DFT results

Compound  Functional  r(Br···Si) of the scissile bond in the transition structure [Å]  Imaginary frequency of the transition state (magnitude, rigid slab) [cm-1]  net adsorbate charge at the transition state from Bader analysis [e]  Zero-point energy contribution to the forward activation barrier [eV]
the reaction SiHBr2* → SiHBr* + Br* on W(110)  rev-vdW-DF2  2.51  15  -0.57  -0.01